DFT results

compound; space group; case; theory; remark; result
CrInO8ScW; No. 156; -; PBEsol; -; electron band mass 2.06 m_0
HfO8W2; No. 164; two-dimensional crystal, 3 layers; HSE06+D3; -; computed minimum direct energy gap 5.351 eV
Hf2ZrNi; Pnma; (001) surface, 8.6 Å film; PET-OMat-S (machine-learned potential); -; surface energy σ 1.79 J/m2
ordered Hg0.5Zn0.5Se(100) surface; No. 33; 7.2 Å film; BLYP+D3; doubtful: it includes the strain energy of another functional's geometry; surface energy σ 0.48 J/m2
FePt4Pd4; I4/mmm; (100) surface, 8.2 Å film; PBEsol; -; surface energy σ 2.33 J/m2
Mo2Pd3; -; (001) film, about 10 Å thick ({100} on the underlying cubic axes), with Ni for the outermost Pd; r²SCAN; -; electronic density of states near the Fermi level (within about 0.2 eV) 1.027 states/eV per atom
Ni9Sb2Si; No. 123; neutral Sb vacancy defect (Vac(Sb)), 48-atom cell, from the pure elements; PBEsol; -; energy of formation 2.03 eV
BaPbHf2O6; Amm2; In substituting for Hf, 1 in 6; r²SCAN; -; "a-axis length 8.331 angstrom; cell parameter along the b axis 5.904 angstrom; lattice constant c 5.939 angstrom; average distance from the dopant site to its 6 nearest neighbors 2.153 angstrom; relative change in volume per atom 0.997 %"